Simulation summary

1. CaYCuTeSe2 (Cmcm), fluorine substituting for selenium, in the growth limit that most favours this defect: r²SCAN+rVV10 with HSE06 band edges formation energy at the VBM for charge state +1 1.16 eV, formation energy at the VBM for charge state 0 2.58 eV, formation energy at the VBM for charge state -1 4.07 eV